First-principles data

1. trigonal NaCoFeF6 [P-31c]: HSE06 size of the largest magnetic moment inside any iron atomic sphere 4.13 Bohr magnetons, size of the largest magnetic moment inside any cobalt atomic sphere 2.66 Bohr magnetons, size of the largest magnetic moment inside any fluorine atomic sphere 0.12 Bohr magnetons
2. 1T-MnSe2 [P-3m1]: r²SCAN+rVV10 CIELAB lightness L* 73, colour parameter a* -3, b* value -1, CIELAB chroma C* 3